crystal, space group, functional, result
GaInAg2Se4, I-4, r²SCAN+rVV10, density ρ 5.71 g/cc; formation energy with respect to competing phases 1 meV per atom; cohesive energy of the solid 3.36 eV per atom
LiRbO, Pnma, rev-vdW-DF2, density ρ 3.54 g/cc; formation energy with respect to competing phases -4 meV per atom
Ca6Rh2In, Immm, r2SCAN meta-GGA, density ρ 3.68 g/cc; formation energy with respect to competing phases 9 meV per atom; cohesive energy of the solid 3.26 eV per atom; density of states at the Fermi level 0.30 per eV per atom
Y3LuN4, Cmmm, r2SCAN meta-GGA, density ρ 7.21 g/cc; formation energy with respect to competing phases 8 meV per atom; cohesive energy of the solid 6.46 eV per atom
Au2CaSi2, I4/mmm, r2SCAN meta-GGA, density ρ 8.64 g/cc; formation energy with respect to competing phases -4 meV per atom; cohesive energy of the solid 4.16 eV per atom; density of states at the Fermi level 0.25 per eV per atom
ordered MgTe0.5Se0.5, P-4m2, r²SCAN+rVV10, density ρ 3.59 g/cc; formation energy with respect to competing phases 32 meV per atom; cohesive energy of the solid 3.43 eV per atom
BeAl2SiN4, Pc, r2SCAN meta-GGA, density ρ 3.27 g/cc; formation energy with respect to competing phases 19 meV per atom; cohesive energy of the solid 5.85 eV per atom
HfBeTe, Cmcm, optB86b-vdW, density ρ 8.79 g/cc; formation energy with respect to competing phases -45 meV per atom; density of states at the Fermi level 0.23 per eV per atom
Rh5TaTi6, Immm, r2SCAN meta-GGA, density ρ 9.06 g/cc; formation energy with respect to competing phases 18 meV per atom; cohesive energy of the solid 5.97 eV per atom; density of states at the Fermi level 0.67 per eV per atom
WSrN3, P2_1/c, r²SCAN+rVV10, density ρ 7.13 g/cc; formation energy with respect to competing phases 94 meV per atom; cohesive energy of the solid 5.78 eV per atom
V2Y2O7, P-1, r²SCAN+U, density ρ 4.07 g/cc; formation energy with respect to competing phases 79 meV per atom
SnRb2As2O6, R-3m, r²SCAN+rVV10, density ρ 5.08 g/cc; formation energy with respect to competing phases -8 meV per atom; cohesive energy of the solid 4.34 eV per atom